* wurtzite ZnO (P63mc), Sb on Zn's site, charge +3: PBEsol (partly with r2SCAN force constants) + T-matrix (remark: not checked against measurements; the defect's scattering is probably a little low; a charged defect's resonance can depend on the cell's size; the change in the bonds probably reaches beyond the atoms calculated) lowest resonance frequency of phonon scattering from scattering phase shifts, sharp and broad resonances alike 1.5 THz
* monoclinic Ga2O3, sulfur replacing oxygen, O site of threefold coordination bonded to two octahedrally coordinated Ga, +2 charge state, S displaced off the lattice site: r2SCAN + T-matrix (remark: not checked against measurements; the defect's scattering is probably a little low; a charged defect's resonance can depend on the cell's size) lowest resonance frequency of phonon scattering from scattering phase shifts, sharp and broad resonances alike 2.7 THz
* wurtzite AlN (P6_3mc), platinum replacing aluminum, +1 charge state with 2 unpaired e⁻: PBEsol (partly with r2SCAN force constants) + T-matrix (remark: not checked against measurements; the defect's scattering is probably a little low; a charged defect's resonance can depend on the cell's size; leaves out scattering by the defect's spin or reorientation) lowest resonance frequency of phonon scattering from scattering phase shifts, sharp and broad resonances alike 2.1 THz
* alpha-Al2O3, indium replacing aluminum, charge-neutral: HSE06 (partly with r2SCAN force constants) + T-matrix (remark: not checked against measurements) lowest resonance frequency of phonon scattering from scattering phase shifts, sharp and broad resonances alike 4.2 THz